DFT results

Ta2V2WMn (P4mm) by PET-OMat-S (machine-learned potential) → bulk modulus B0 210 GPa
Hg4CdS5 (I-4m2) by PET-OMAD-S (machine-learned potential) → bulk modulus B0 59 GPa